Computed values

CH₃CCH adsorbed on the mixed aluminum/nickel-terminated (110) face of NiAl already carrying 12.8 aluminum adatoms per square nanometer, supercell area of 0.94 nm² | optB88-vdW//rev-vdW-DF2 (remark: the same calculation in rev-vdW-DF2 missed its lab check on clean surfaces) | adsorption energy (negative if bound): -1.81 eV | change in adsorption energy from the clean surface (positive if weaker): 0.13 eV
beta-Si₃N₄, S interstitial migration, path: the lowest for long-range travel along one line, charge -2 | r2SCAN (remark: a rival form or path lies close; not checked against measurements) | lowest principal value of the saddle's elastic dipole less the ground state's orientation average (positive if it expands the crystal): -2.8 eV | middle principal value of the saddle's elastic dipole less the ground state's orientation average (positive if it expands the crystal): -0.8 eV | highest principal value of the saddle's elastic dipole less the ground state's orientation average (positive if it expands the crystal): 3.2 eV
Mo(N(CH3)2) adsorbed on Si-terminated hexagonal MoSi2(10-11) | r2SCAN+rVV10//rev-vdW-DF2 (remark: the same calculation in rev-vdW-DF2 missed its lab check) | formation energy (against Mo(s), CH4(g), NH3(g) and H2(g)): 1.48 eV
CHCCC adsorbed on Mo(110) | RPBE//rev-vdW-DF2 (remark: the same calculation in rev-vdW-DF2 missed its lab check) | formation energy (against CH4(g) and H2(g)): 4.89 eV
zinc-blende GaAs [F-43m], Ru on Ga's site, net spin 1 μB at charge 0 and 2 μB at charge -1 | DD-r2SCAN (remark: the spin is unsure) | transition level above valence band (0/-1): 1.09 eV | transition level below conduction band (0/-1): 0.26 eV
δ-Ni₂Al₃ [P3̄m1] | RPBE | lattice constant a: 4.0734 Å | lattice constant c: 4.9448 Å [experiment: a = 4.04 Å (δ, hP5)]
TaN [P6̄m2], free-standing (112̄0) slab, 1.17 nm thick,, 8 atomic layers thick, [0001] transport direction, T = 300 K | RPBE on rescaled r2SCAN geometries (remark: not checked against measurements; functionals differ widely on its moments) | ballistic conductance per width: 5.94 G₀/nm | ballistic conductance per cross-sectional area: 0.388 ×10¹⁵ S/m² | ratio to the bulk's ballistic conductance per area: 13.9 | ratio to the bulk's conductivity (at the same constant relaxation time): 13.1 | share of the ballistic conductance in the majority spin channel: 58 %
Si₂N₂O [Cmc2₁], H in an interstitial position, charge 0, spin 1/2, about Cs symmetry, nucleus: Si with 1 O at 1.62 Å and 3 N at 1.72 to 1.73 Å, 2.87 Å from the atom with the most spin, mean of 2 alike | DD-PBE0 on HSE06 geometries (remark: this charge is never the stable one) | net spin on the atom (in its Voronoi cell): -0.001 electrons